Computed values

1. sapphire (Al2O3), Rh(Al), charge +1, spin 1/2, about C1 symmetry, nucleus: Rh with 6 O at 1.94 to 1.98 Å, part of the defect and with the most spin: DFT-HSE06 (remark: transition-metal guests' couplings missed their lab check; the orbital term is left out, and may be large) smallest-magnitude eigenvalue of the ¹⁰³Rh hyperfine tensor A -5.57 MHz, second-largest-magnitude principal value of the ¹⁰³Rh hyperfine tensor 60.1 MHz, ¹⁰³Rh principal hyperfine coupling of largest magnitude 70.9 MHz, core-polarization part of the isotropic ¹⁰³Rh hyperfine coupling 14.8 MHz